Calculated properties

With r2SCAN+rVV10, we obtain for Mg<sub>5</sub>STe<sub>4</sub> (I-4m2, no. 119) a Pugh ratio (K/G) of 2.99, a longitudinal sound velocity of 4.11 km s⁻¹, a transverse acoustic velocity of 1.98 km s⁻¹, an average speed of sound of 2.22 km s⁻¹, a θ<sub>D</sub> of 211 K and a glass limit of κ<sub>lat</sub> of 0.46 W/(m·K).
Calculations on Cr<sub>3</sub>Cu<sub>2</sub>S<sub>8</sub>Ta (Pmna, no. 53) with DFT-r2SCAN yield an electron DOS effective mass of 0.69 m₀, an effective density of states in the conduction band at room temperature of 1.4e+19 cm⁻³, a splitting between the lowest CB and the next like-spin CB of 0.12 eV, an effective mass of a hole (m*<sub>h</sub>) of 0.65 m₀, a valence band DOS mass of 0.88 m₀ and an effective density of states in the valence band at room temperature of 2.1e+19 cm⁻³.
Calculations on C14H10CuN2O11Sr (P-1) with r2SCAN+rVV10 shifted to the HSE06 gap yield a n(0) of 1.80, an ε<sub>inf</sub> of 3.24, a refractive index n (λ = 589 nm) of 1.85, a Δn(λ → ∞) of 0.413, a Δn(589 nm) of 0.468 and an Abbe no. of 22.
Calculations on CdLi<sub>3</sub>Si (Cmcm, no. 63) with DFT-r2SCAN yield an electronic DOS at the Fermi energy of 0.17 per eV per atom.
Calculations on Ba<sub>2</sub>LaRh<sub>9</sub> (R-3m, no. 166) with DFT-r2SCAN yield an Im ε<sub>inter</sub> at ħω = 3 eV of 14 and an Im ε<sub>inter</sub> at ħω = 5 eV of 7.1.
With DFT-r2SCAN, we obtain for P<sub>5</sub>Y<sub>4</sub>Zr (I4/mmm, no. 139) an Im ε<sub>inter</sub> at ħω = 3 eV of 9.7 and an Im ε<sub>inter</sub> at ħω = 5 eV of 8.2.
Calculations on KFeCl2F (P4/mmm) with r2SCAN+U yield an energy above the convex hull of 0.0 meV atom⁻¹ and a crystal density of 2.98 g/cm^3.
With r2SCAN+rVV10, we obtain for CdCsTe<sub>3</sub>Y (Cmcm, no. 63) an effective mass of holes in the a direction of 0.22 m₀, a hole effective mass along the c axis of 1.1 m₀ and a m<sub>h</sub>* along b of 2.3 m₀.
Calculations on Pd4CuGaAs (P4/mmm) with DFT-r2SCAN yield a (ρλ)_max (worst transport axis) of 15.1 ×10⁻¹⁶ Ω m².
With r2SCAN+U, we obtain for Mn3O5F (Pmn21) a net magnetization of 1.11 μB/atom.
With DFT-r2SCAN, we obtain for Nb<sub>2</sub>Ta<sub>8</sub>Zr (C2/m, no. 12) a width of the hyperbolic frequency range of 0.00 eV and an average interband ε₂ between 800 and 2500 nm of 25.
With r2SCAN + spin-orbit coupling, we obtain for C<sub>16</sub>H<sub>17</sub>ClO (P-1, no. 2) a SOC-induced valence-band spin splitting of 0.00 meV, a spin-splitting parameter α of the valence band of 0.00 eV Å, a spin splitting Δ<sub>CB</sub> of 0.00 meV and a spin-splitting parameter α of the conduction band of 0.00 eV Å.